Computed values

We ran r2SCAN+rVV10//rev-vdW-DF2 on splitting of CCHCH$_2$CCCHCHC* into co-products CCH$_2$CHC* and CCHCHC* on the (0001) face of ruthenium (remark: the same calculation in rev-vdW-DF2 missed its lab check; close to its periodic image, so may depend on the cell's size) and found that its E$_{TS}$ − E$_{IS}$, with the adsorbed reactant as initial state is 0.90 eV.